First-principles data

Q: What does HSE give for a Si vacancy with added H near the interface of HfO2/SiO2 on Si0.75Ge0.25(001) strained to Si (3.1 Å into the Si0.75Ge0.25 from interface 1, the upper (001) face of Si0.75Ge0.25 against SiO2) (remark: one site in one model; a metastable level; this method missed its lab check)?
A: The 0/-1 trap level above the Si<sub>0.75</sub>Ge<sub>0.25</sub> valence band edge is 0.44 eV.

Q: What does r²SCAN give for interstitial H near the SiO<sub>2</sub>/Si<sub>0.75</sub>Ge<sub>0.25</sub>(001) interface, with Si<sub>0.75</sub>Ge<sub>0.25</sub> strained to match Si (host a-SiO<sub>2</sub>, depth from interface 1: 5.6 Å, bonded neighbors: 1 O at q = +1, 1 Si at q = -1) (remark: one site in one model; one charge is only metastable; the same calculation in HSE06 missed its lab check)?
A: The +1/0 trap level above the Si<sub>0.75</sub>Ge<sub>0.25</sub> valence band edge is 0.95 eV.

Q: What does HSE give for a Ge vacancy near the heterointerface of Si<sub>0.75</sub>Ge<sub>0.25</sub> coherently grown on Si(001) (in Si<sub>0.75</sub>Ge<sub>0.25</sub>, 0.7 Å from interface 1, bonded to 4 Si atoms) (remark: one site in one model; one charge is only metastable; a nearby site is lower; a lower state of another sort isn't counted; this method missed its lab check)?
A: The +2/+1 trap level above the Si<sub>0.75</sub>Ge<sub>0.25</sub> valence band edge is -0.18 eV, the trap depth below the Si<sub>0.75</sub>Ge<sub>0.25</sub> conduction band edge, +2/+1 transition is 1.09 eV, the E<sub>t</sub> − E<sub>v</sub> (+2/+1), Si is 0.08 eV, the trap level depth E<sub>c</sub> − E<sub>t</sub> for the +2/+1 transition, relative to E<sub>c</sub> of silicon is 1.04 eV, the +1/0 trap level above the Si<sub>0.75</sub>Ge<sub>0.25</sub> valence band edge is -0.18 eV and the trap depth below the Si<sub>0.75</sub>Ge<sub>0.25</sub> conduction band edge, +1/0 transition is 1.09 eV.